the (211) face of molybdenum was studied in r2SCAN+rVV10 (remark: the slab's magnetism may be an artefact), where its d-band centre of top-layer Mo relative to the Fermi level equals -0.21 eV.